Simulation summary

| crystal | space group | system | functional | remark | result |
|---|---|---|---|---|---|
| PbCd3SSe3 | Pmm2 | neutral Se vacancy (next to 3 Cd and 1 Pb), 32-atom cell, from the pure elements | r2SCAN+rVV10 | doubtful: it includes the strain energy of another functional's geometry | energy of formation 2.49 eV |
| Rh₂MnZr | Fm3̄m | - | HSE06 | - | calculated energy band gap 0.00 eV |
| (112̄0) AgIr₂Mg₆ surface | P3̄m1 | t_film = 9.1 Å | HISS | doubtful: it includes the strain energy of another functional's geometry | surface energy per unit area 1.12 J/m² |
| ordered Al₀.₅Ga₀.₅N | P3m1 | neutral vacancy on the gallium sublattice (site 2 of 2), supercell of 32 atoms | r²SCAN | doubtful: the moment doesn't fit the electron count, so bands are partly filled on this k-mesh | net spin magnetization integrated over the cell 2.334 μ_B; largest single-site spin moment (m_max) 0.550 μ_B |
| Sn₃ZrSe₆Te₂ | P1 | - | rev-vdW-DF2 | doubtful: the cells may differ in a second way, such as a distortion that only some of them made, so their differences needn't come from the stated change | DOS within ~0.4 eV of EF 0.461 states/eV per atom |
| (110) AuZr₂B₂ surface | Cmmm | t_film = 12.2 Å | HSE06 | - | calculated energy band gap 0.00 eV |
| Mo3IrPt2 | P2/m | (100) surface, 4.9 Å film | r2SCAN+D3(BJ) | - | work function Φ 5.17 eV |
| (112̄0) Cu₂Pt₂Co surface | R3m | t_film = 5.3 Å | HSE06 | - | DOS within ~0.2 eV of EF 0.242 states/eV per atom; DOS spin polarization near EF 4.56 %; largest single-site spin moment (m_max) 2.397 μ_B |
| RuNiGaAl | Pmmm | Sn substituting for Al, 1 in 8 | optB88-vdW | doubtful: it includes the strain energy of another functional's geometry | energy of substitution 2.71 eV |
| HfAgGe2 | P4/nmm | (100) surface, 5.8 Å film | r2SCAN+SOC | - | DOS within ~0.2 eV of EF 0.547 states/eV per atom |
| ordered InAs₀.₅Sb₀.₅ | P4/nmm | sulfur on the arsenic site, on 1 of 8 sublattice sites | LDA | - | DOS within ~0.4 eV of EF 0.393 states/eV per atom |
| Bi₂GaZr₂Hf₄ | Amm2 | - | r²SCAN | - | DOS within ~0.4 eV of EF 0.376 states/eV per atom; shear modulus (VRH average) 58.44 GPa; polycrystalline Young's modulus (Hill) 149.6 GPa; formation energy referenced to the P6̄2m phases of Hf₆GaBi₂ and Zr₆GaBi₂ -31.22 meV per atom; Poisson's ratio νH in the Hill approximation 0.280; polycrystalline longitudinal elastic wave velocity vl 4.077 km/s |